| Compound | Space group | Case | Theory | Remark | Volume [Å³ per atom] |
|---|---|---|---|---|---|
| cubic BaLaFe₂O₆ | No. 225 | no spin | RPBE | - | 12 |
| Ti2Ni2GeSi3 | Pm | - | SevenNet-l3i5 (machine-learned potential) | doubtful: it relaxed to a cell whose proportions differ from the given one's by over 8% | 14 |